According to DFT-HSE06, ordered Ra2SrSe1.5S1.5 (C2) (remark: doubtful: it includes the strain energy of another functional's geometry) has an energy of mixing from Ra2SrS3 and Ra2SrSe3 in the Immm structure of 6.881 meV/atom.
According to HSE12, ordered Ra2SrSe2.5S0.5 (C2/m) (remark: doubtful: it includes the strain energy of another functional's geometry) has an energy of mixing from Ra2SrS3 and Ra2SrSe3 in the Immm structure of 3.510 meV/atom.